Calculated properties

With BEEF-vdW on rev-vdW-DF2 geometries, we obtain for an ordered monolayer of the phosphonic acid C11H25O4P (R-PO(OH)2 → RPO3H* + H*, R = 11-hydroxyundecyl, H* on a surface anion) on clean AlN(10-10) (4.32 molecules/nm², 2 per cell) (remark: this kind of calculation missed its lab check; such changes were mostly too negative; protons moved, so the layer isn't quite the equation's product; the molecules pull a cation off the surface, and may etch it) a work function shift relative to the uncoated surface, from the vacuum potential step in the absence of band bending of 0.15 eV.
With r²SCAN+rVV10 on rev-vdW-DF2 geometries, we obtain for an ordered monolayer of the aminosilane C12H29NSi (O-H* + R-SiMe2(NMe2) → O-SiMe2R* + HNMe2, R = octyl) on hydroxylated (001) surface of monoclinic HfO<sub>2</sub>, with 7.6 bridging OH per square nanometre (2.53 molecules/nm², 2 per cell) (remark: this kind of calculation missed its lab check; such changes were mostly too negative) a work function shift relative to the uncoated surface, from the vacuum potential step in the absence of band bending of -0.35 eV.
With BEEF-vdW on rev-vdW-DF2 geometries, we obtain for an ordered monolayer of the phosphonic acid C18H39O3P (R-PO(OH)2 → RPO3* + H2, R = octadecyl) on bare Ru(0001) (3.17 molecules per nm², 1 per cell) (remark: this kind of calculation missed its lab check; such changes were mostly too negative) a ΔWF upon coating of -0.81 eV.
With BEEF-vdW on rev-vdW-DF2 geometries, we obtain for an ordered monolayer of the phosphonic acid C12H27O3P (R-PO(OH)2 → RPO3H* + H*, R = dodecyl, H* on a surface anion) on clean MgO(100) (3.25 molecules/nm², 2 per cell) (remark: this kind of calculation missed its lab check; such changes were mostly too negative) a work function shift relative to the uncoated surface, from the vacuum potential step in the absence of band bending of 1.14 eV.
With BEEF-vdW on rev-vdW-DF2 geometries, we obtain for an ordered monolayer of the sulfonic acid C18H38O3S (R-SO3H → RSO3* + ½ H2, R = octadecyl) on bare W(110) surface (4.72 molecules/nm², 1 per cell) (remark: this kind of calculation missed its lab check; such changes were mostly too negative; its size may be too small, as electrons may leak into the layer) a ΔWF upon coating of -3.32 eV.
Calculations on an ordered monolayer of the thiol C11H25NS (R-SH → RS* + ½ H2, R = 11-aminoundecyl) on bare Co(0001) surface (5.44 molecules/nm², 2 per cell) with rev-vdW-DF2 (remark: this kind of calculation missed its lab check; such changes were mostly too negative) yield a ΔWF upon coating of -1.59 eV.
Calculations on an ordered monolayer of the carboxylic acid C7HF5O2 (R-COOH → RCOO* + H*, R = pentafluorophenyl, H* on a surface anion) on clean alpha-Al<sub>2</sub>O<sub>3</sub> (0001) (3.41 molecules/nm², 2 per cell) with rev-vdW-DF2 (remark: this kind of calculation missed its lab check; such changes were mostly too negative) yield a work function shift relative to the uncoated surface, from the vacuum potential step in the absence of band bending of 0.07 eV.
Calculations on an ordered monolayer of the sulfonic acid C18H38O3S (R-SO3H → RSO3* + H*, R = octadecyl, H* on a surface anion) on clean rutile GeO<sub>2</sub>(110) slab (3.74 molecules/nm², 2 per cell) with rev-vdW-DF2 (remark: this kind of calculation missed its lab check; sensitive to the slab's thickness; such changes were mostly too negative) yield a work function shift relative to the uncoated surface, from the vacuum potential step in the absence of band bending of -1.24 eV.
With optB88-vdW on rev-vdW-DF2 geometries, we obtain for an ordered monolayer of the carboxylic acid C5H10O2 (R-COOH → RCOO* + ½ H2, R = butyl) on bare Pd(111) (5.09 molecules per nm², 1 per cell) (remark: this kind of calculation missed its lab check; r2SCAN+rVV10's magnetism here may be an artefact; such changes were mostly too negative; noisy by about 0.05 eV) a ΔWF upon coating of -1.38 eV.
Calculations on an ordered monolayer of the phosphonic acid C8H19O3P (R-PO(OH)2 → RPO3H* + H*, R = octyl, H* on a surface anion) on bare hex-La<sub>2</sub>O<sub>3</sub>(0001) (4.99 molecules/nm², 2 per cell) with optB88-vdW on rev-vdW-DF2 geometries (remark: this kind of calculation missed its lab check; such changes were mostly too negative; protons moved, so the layer isn't quite the equation's product; includes a rearrangement of the surface) yield a work function shift relative to the uncoated surface, from the vacuum potential step in the absence of band bending of -0.12 eV.
Calculations on an ordered monolayer of the carboxylic acid C7H5F9O2 (R-COOH → RCOO* + ½ H2, R = 1H,1H,2H,2H-perfluorohexyl) on bare Pt(111) surface (3.75 molecules/nm², 1 per cell) with optB88-vdW on rev-vdW-DF2 geometries (remark: this kind of calculation missed its lab check; such changes were mostly too negative; noisy by about 0.05 eV) yield a ΔWF upon coating of 0.08 eV.
Calculations on an ordered monolayer of the carboxylic acid C8H8O2 (R-COOH → RCOO* + ½ H2, R = benzyl) on bare Cu(111) surface (3.64 molecules/nm², 1 per cell) with r²SCAN+rVV10 on rev-vdW-DF2 geometries (remark: this kind of calculation missed its lab check; such changes were mostly too negative) yield a ΔWF upon coating of -0.69 eV.
With r²SCAN+rVV10 on rev-vdW-DF2 geometries, we obtain for an ordered monolayer of the phosphonic acid C11H23O3P (R-PO(OH)2 → RPO3H* + ½ H2, R = undec-10-enyl) on bare Al(111) surface (4.15 molecules/nm², 2 per cell) (remark: this kind of calculation missed its lab check; such changes were mostly too negative; a thicker slab binds a little more weakly) a ΔWF upon coating of -1.57 eV.
With optB88-vdW on rev-vdW-DF2 geometries, we obtain for an ordered monolayer of the thiol C10H5F17S (R-SH → RS* + ½ H2, R = 1H,1H,2H,2H-perfluorodecyl) on bare θ-TaN(0001), ending in Ta (3.36 molecules per nm², 1 per cell) (remark: this kind of calculation missed its lab check; such changes were mostly too negative; noisy by about 0.05 eV) a ΔWF upon coating of -0.56 eV.
With optB88-vdW on rev-vdW-DF2 geometries, we obtain for an ordered monolayer of the alcohol C10H5F17O (R-OH → RO* + H*, R = 1H,1H,2H,2H-perfluorodecyl, H* on a surface anion) on bare (101) surface of anatase TiO<sub>2</sub> (3.45 molecules/nm², 2 per cell) (remark: this kind of calculation missed its lab check; such changes were mostly too negative; protons moved, so the layer isn't quite the equation's product) a work function shift relative to the uncoated surface, from the vacuum potential step in the absence of band bending of -0.84 eV.
With r²SCAN+rVV10 on rev-vdW-DF2 geometries, we obtain for an ordered monolayer of the phosphonic acid C18H39O3P (R-PO(OH)2 → RPO3H* + ½ H2, R = octadecyl) on bare Rh(111) surface (4.6 molecules/nm², 2 per cell) (remark: this kind of calculation missed its lab check; such changes were mostly too negative) a ΔWF upon coating of -1.43 eV.